Calculated properties

- Al4PAsSb2 (P3m1): PBEsol bulk modulus 63 GPa